Computed values

According to N12, VNi2AuS4 (P-42m) has a net magnetic moment of 0.2 μB/atom.

At the GGA-PBEsol level, PbBa2Te3 (P-3m1) ((0001) plane strained biaxially by +1%) shows a hole mass (harmonic mean over directions) of 0.484 m_e, an energy relative to the unstrained cell of 1.007 meV/atom and a mean in-plane stress, positive in tension of 0.431 GPa.

According to r²SCAN, SnC8Si3 (P3m1) (remark: doubtful: it includes the strain energy of another functional's geometry) has a formation energy of 0.6 eV/atom.

According to DFT-LDA, La4MgIn3 (R-3m) (remark: doubtful: it includes the strain energy of another functional's geometry) has a formation energy of -0.4 eV/atom.